DFT-LDA predicts that KRuF₆ (potassium hexafluororuthenate(V)) (R3̄) (remark: doubtful: it includes the strain energy of another functional's geometry) has a formation energy per atom of -2.27 eV per atom.